Simulation summary

With DFT (PBE), we obtain for SrZrZn4Si4 [P4mm] (remark: doubtful) a density of states within about 0.2 eV of the Fermi level of 0.301 states/eV per atom.
With DFT-LDA, we obtain for C15 ZrMn2 [Fd-3m] (spins ferromagnetic) a density of states within about 0.2 eV of the Fermi level of 1.205 states/eV per atom, a spin polarisation near the Fermi level of 33.80 % and a largest spin moment on one atom of 0.727 μB.
Calculations on cubic Rb₄S₄V [No. 215] (+2% isotropic strain within the (110) plane) with r2SCAN meta-GGA yield a density of states within about 0.2 eV of the Fermi level of 0.581 states/eV per atom, a spin polarisation near the Fermi level of 100 % and a largest spin moment on one atom of 1.081 μB.
With DFT (PBE), we obtain for tetragonal iron(II) chloride [No. 136] (remark: not the ground state; doubtful) a density of states within about 0.2 eV of the Fermi level of 1.182 states/eV per atom.
With DFT (PBEsol), we obtain for trigonal C₅Si₄Ta [No. 156] a density of states within about 0.2 eV of the Fermi level of 0.270 states/eV per atom.
Calculations on tetragonal FeMn [No. 123] (constrained to the MnGa lattice) with DFT (PBE) yield a density of states within about 0.2 eV of the Fermi level of 1.381 states/eV per atom, a mean Fermi velocity of 2.798 10⁵ m/s, a spin polarisation near the Fermi level of -15.31 %, a largest spin moment on one atom of 3.207 μB, a Drude plasma energy (mean over directions) of 5.587 eV and a Drude plasma energy (in the basal plane) of 5.774 eV.
Calculations on hexagonal zirconium(III) chloride [No. 193] with DFT-LDA (remark: doubtful) yield a density of states within about 0.2 eV of the Fermi level of 0.412 states/eV per atom.
With PBE+D3, we obtain for rhombohedral AsCdGeP [No. 160] (P = 2 GPa) a density of states within about 0.2 eV of the Fermi level of 0.198 states/eV per atom and a mean Fermi velocity of 3.865 10⁵ m/s.
Calculations on orthorhombic CoFe [No. 65] (P = 4 GPa) with DFT (PBE) yield a density of states within about 0.2 eV of the Fermi level of 0.760 states/eV per atom, a mean Fermi velocity of 4.087 10⁵ m/s, a spin polarisation near the Fermi level of -59.38 % and a largest spin moment on one atom of 2.643 μB. In experiments on Fe0.5Co0.5 (alloy) at ambient pressure, the ordered moment is 2.9 μB (for Fe, neutron diffraction).
Calculations on orthorhombic HfSi₄TaTi₂ [No. 47] (P = 12 GPa) with LAK yield a density of states within about 0.2 eV of the Fermi level of 0.482 states/eV per atom.
With DFT (PBE), we obtain for MoN [P63/mmc] (+5.4% shear strain between [1-100] and [0001]) a density of states within about 0.2 eV of the Fermi level of 0.416 states/eV per atom, an energy relative to the unstrained cell of 19.89 meV/atom and a shear stress of 11.46 GPa.
With r2SCAN meta-GGA, we obtain for orthorhombic Ag₅NiSn₂ [No. 25] a density of states within about 0.2 eV of the Fermi level of 0.339 states/eV per atom.
With DFT (PBE), we obtain for TaInO2 [P-6m2] a density of states within about 0.2 eV of the Fermi level of 0.349 states/eV per atom, a shear modulus (Hill average) of 54.04 GPa, a Young's modulus (Hill average) of 136.8 GPa, an elastic constant C11 of 269.5 GPa, an elastic constant C12 of 110.7 GPa and an elastic constant C13 of -8.14 GPa.
With DFT (PBEsol), we obtain for merenskyite (palladium ditelluride) a density of states within about 0.2 eV of the Fermi level of 0.490 states/eV per atom.
Calculations on hexagonal CaNi₅ [No. 191] with DFT (PBE) yield a density of states within about 0.2 eV of the Fermi level of 1.199 states/eV per atom, a spin polarisation near the Fermi level of -56.29 %, a shear modulus (Hill average) of 65.45 GPa, a Young's modulus (Hill average) of 167.3 GPa, an elastic constant C11 of 195.4 GPa and an elastic constant C12 of 79.44 GPa.
Calculations on delta-niobium mononitride with DFT (PBEsol) yield a density of states within about 0.2 eV of the Fermi level of 0.433 states/eV per atom and a mean Fermi velocity of 9.003 10⁵ m/s.
Calculations on tetragonal As₄MgSn₅ [No. 111] with DFT (PBE) (remark: doubtful) yield a density of states within about 0.2 eV of the Fermi level of 0.265 states/eV per atom.
Calculations on TaSTe [R3m] with optB88-vdW yield a density of states within about 0.2 eV of the Fermi level of 1.005 states/eV per atom and a mean Fermi velocity of 2.001 10⁵ m/s.
Calculations on orthorhombic PdPtSi₂ [No. 26] with DFT (PBEsol) yield a density of states within about 0.2 eV of the Fermi level of 0.255 states/eV per atom.
With DFT-LDA, we obtain for monoclinic As₂I₃P₅ [No. 8] (P = 4 GPa) (remark: doubtful) a density of states within about 0.2 eV of the Fermi level of 0.328 states/eV per atom.
With r²SCAN+D3(BJ), we obtain for diamond cubic elemental tin (P = 2 GPa) a density of states within about 0.2 eV of the Fermi level of 0.014 states/eV per atom.
With rev-vdW-DF2, we obtain for Sc4SeTe5 [Cm] (at 4 GPa) a density of states within about 0.2 eV of the Fermi level of 0.089 states/eV per atom.
Calculations on tetragonal BiNaY [No. 139] (-1.5% isotropic strain within the (001) plane) with revPBE yield a density of states within about 0.2 eV of the Fermi level of 0.449 states/eV per atom, an energy relative to the unstrained cell of 4.371 meV/atom and a mean in-plane stress, positive in tension of -1.578 GPa.
With TPSS, we obtain for monoclinic CrNbP₈ [No. 5] (constrained to the VCrP₈ lattice) a density of states within about 0.2 eV of the Fermi level of 0.251 states/eV per atom.